First-principles data

Within PBEsol+SOC, a neutral Li vacancy (site 6 of 6) in Li6CuB4O10 (P1) (42-atom cell) is found to have a net spin moment of the cell of 0.998 μB, a largest spin moment on one atom of 0.573 μB and a largest orbital moment on one atom, in size of 0.029 μB.
Within r2SCAN, a neutral Ni vacancy defect (next to 2 Hf, 9 Ni and 1 P) in monoclinic HfNi11P (No. 12) (26-atom cell) is found to have a density of states within about 0.4 eV of the Fermi level of 1.277 states/eV per atom.
A 2D sheet of orthorhombic SnS (No. 36) (1 layer) was studied in HSE06, where its ionization potential equals 5.12 eV. Experimentally, SnS (Pnma) has an ionisation energy of 4.71 eV (single crystal, 300 K, XPS).
monoclinic Ga6Te4SeS (No. 8) was studied in r2SCAN+D4, where its mean electron mass equals 0.33 electron masses.
The (010) surface of monoclinic NdSBr (No. 14) (10.5 Å film) was studied in PBEsol, where its electron affinity equals 3.31 eV.
Within LDA, AlB4P3As2 (R3m) is found to have a calculated widest gap near the Fermi level of 0.207 eV and a calculated gap between filled and empty levels of 0.207 eV.
CoPdNi2 (P4/mmm) was studied in rVV10, where its density of states within about 0.2 eV of the Fermi level equals 1.118 states/eV per atom, its mean Fermi velocity equals 3.049 10⁵ m/s, its spin polarisation near the Fermi level equals -65.79 % and its largest spin moment on one atom equals 1.759 μB.
Within r2SCAN, rhombohedral ordered Hg0.2Zn0.8Se0.2Te0.8 (No. 160) is found to have a volume of 28.7 Å³ per atom.
monoclinic FePd4CoPt3 (No. 8) was studied in EAM (force field), where its bulk modulus equals 239 GPa.
Within PBEsol+D3(BJ), rhombohedral CsRb2Ag3AsP (No. 160) (remark: doubtful: it includes the strain energy of another functional's geometry) is found to have an energy of mixing from CsRb2Ag3As2 and CsRb2Ag3P2 in the R-3m structure of -0.513 meV/atom.
trigonal VPt3Se6Te2 (No. 164) was studied in PBEsol+DMFT, where its largest lasting moment of a d shell in the paramagnet equals 1.979 μB and its largest instantaneous moment of a d shell equals 2.430 μB.
Within LDA, Mo2Co3Si4 (Imm2) is found to have a calculated band gap of 0.00 eV.
Within PBEsol, trigonal Pd2Ga2Al (No. 164) is found to have a density of states within about 0.4 eV of the Fermi level of 0.251 states/eV per atom.
Within PBEsol, monoclinic Sc6ZnSe5 (No. 12) (remark: without LO-TO splitting) is found to have a top optical phonon of 250 cm⁻¹.
The (11-20) surface of Cs2TcF6 (P-3m1) (12.4 Å film) was studied in vdW-DF3-opt2 (remark: doubtful: the average over energy may be far from the value at the Fermi level itself, and can even change the other way), where its density of states within about 0.2 eV of the Fermi level equals 1.827 states/eV per atom.
Within TM, a neutral Zn vacancy defect (site 2 of 5) in rhombohedral Cd2Zn5S6Se (No. 160) (42-atom cell) (remark: doubtful: the moment doesn't fit the electron count, so bands are partly filled on this k-mesh) is found to have a net spin moment of the cell of 1.205 μB and a largest spin moment on one atom of 0.195 μB.
The (010) surface of monoclinic ordered K0.4Li0.6Br (No. 12) (4.2 Å film) was studied in r2SCAN+D4, where its surface energy equals 0.23 J/m².
A (001)-cut slab of RaCrS2 (about 9 Å thick (on the ordered crystal's own axes), with Te for the outermost S) was studied in HSEsol, where its net moment equals 1.00 μB per atom.
Within PBEsol, the (001) surface of B1 GaP (10.2 Å film) is found to have a density of states within about 0.2 eV of the Fermi level of 0.500 states/eV per atom.
A Mn substitutional on Ru in cubic Ba2MgRuO6 (No. 225) (1 in 4) was studied in PBEsol (remark: not the ground state), where its substitution energy equals -0.96 eV.
Within r2SCAN+rVV10, a B substitutional on Si (site 3 of 5) in monoclinic Sn3Ge4Si5 (No. 6) (1 in 10) is found to have a substitution energy of 1.09 eV.
The (110) surface of tetragonal Hf4RhIn (No. 123) (4.6 Å film) was studied in r2SCAN, where its surface energy equals 1.77 J/m².
Within r2SCAN, a Si substitutional on Ge in rhombohedral Sc8Ge3BiTe4 (No. 166) (1 in 6) is found to have a lattice constant a of 8.139 Å, a lattice constant c of 20.20 Å, a mean distance from the doped site to its 6 nearest neighbours of 2.739 Å and a change in volume per atom of -0.092 %.
Within PET-OMat-S (machine-learned potential), trigonal Cs2CoS2F (No. 164) is found to have a volume of 22.7 Å³ per atom.
monoclinic In3SbTe2 (No. 15) was studied in r2SCAN, where its energy of formation equals -0.31 eV per atom.
Within mBEEF, a neutral Zr-on-Li antisite in cubic LiZrPdIn (No. 216) (32-atom cell) is found to have a calculated gap between filled and empty levels of 0.000 eV.
Within rVV10, a Nb substitutional on Zr in orthorhombic ordered ZrBr2.5Cl0.5 (No. 38) (1 in 8) is found to have a density of states within about 0.4 eV of the Fermi level of 0.565 states/eV per atom.
Zr substituting for W in WP2 (Cmc21) (1 in 12) was studied in HSE06, where its density of states within about 0.4 eV of the Fermi level equals 0.130 states/eV per atom.
Ca substituting for La in MgLa2GeO6 (R-3) (1 in 8) was studied in r2SCAN+D3(BJ)-ATM, where its net spin moment of the cell equals 0.994 μB and its largest spin moment on one atom equals 0.048 μB.
Within HISS, the (100) surface of orthorhombic HfV2P (No. 63) (6.7 Å film) is found to have a calculated band gap of 0.00 eV.
Within MS1, Sr2CaIn2As4 (C2/m) is found to have a hole mass (harmonic mean over directions) of 0.251 m_e.
tetragonal BaGaAlSe4 (No. 125) was studied in HSE06, where its calculated band gap equals 2.91 eV.